In1 N3 Sc2 (P-3m1), uniaxial [0001] strain of +2%; r2SCAN; lattice constant a 3.221 Å; lattice constant c 7.977 Å; density 5.717 g/cm³; mean distance to the nearest neighbour 2.270 Å; shortest distance from Sc to its first shell of neighbours 2.253 Å; longest distance from Sc to its first shell of neighbours 2.280 Å
Ba3Zr2SnO9 (P4/mmm), at 3 GPa; r2SCAN; lattice constant a 4.166 Å; lattice constant c 12.43 Å; density 6.596 g/cm³; mean distance to the nearest neighbour 2.241 Å; mean distance from the Ba site to its 12 nearest neighbours 2.941 Å
Ge3 N8 Zr3 (C2), -1% (100) biaxial strain; GLLB-SC; computed band gap 3.41 eV
Al2 Cu3 O6 Y1 (C2/m); PBEsol (remark: doubtful); hole mass (harmonic mean over directions) 2.679 m_e
MgCu2-type ScAl2, +1.5% (001) biaxial strain; PBEsol (remark: without LO-TO splitting); highest zone-center phonon frequency 457 cm⁻¹
ordered InP0.6As0.4 (Cm), uniaxial [010] strain of -2.4%; r2SCAN; longest distance from As to its first shell of neighbours 2.638 Å; mean transverse strain 0.645 %
Au1 C1 K5 Se1 (R3m); PBE; density of states within about 0.2 eV of the Fermi level 0.849 states/eV per atom
Cr4 Cu1 S8 V1 (F-43m); PBE (remark: not the ground state); volume 17.7 Å³ per atom